{"formula": "rock-salt HfC", "xc": "DFT-PBEsol", "remark": "doubtful", "lattice constant a [Å]": 4.605, "mean distance to the nearest neighbour [Å]": 2.303, "lab value": "a = 4.64 Å"}
{"formula": "InScAlN3", "sg": "Imm2, orthorhombic", "xc": "DFT-PBE", "lattice constant a [Å]": 3.125, "lattice constant b [Å]": 4.516, "lattice constant c [Å]": 9.388, "density [g/cm³]": 5.734, "mean distance to the nearest neighbour [Å]": 2.141, "mean distance from In to its 6 nearest neighbours [Å]": 2.290}